crystal; system; functional; remark; gain in integrated IR intensity per cell, taken as that of one line of matching height [km/mol]
otherwise hydrogen-terminated Si(111) surface; gain peak (mostly the Si-H stretch of SiH bonded to three Si) in the infrared difference spectrum (after less before, reacting groups only, field normal to the surface, 20 cm-1 line width) of the step SiH2Cl2(g) → SiHCl2* + H* (at two neighbouring top atoms (bare Si and bare Si)), lateral cell size 1.2 nm²; r2SCAN+rVV10; "not checked against measurements; this method's intensities are noisy on Si and Ge, and weak ones by twofold or more; the product may have lower forms"; 19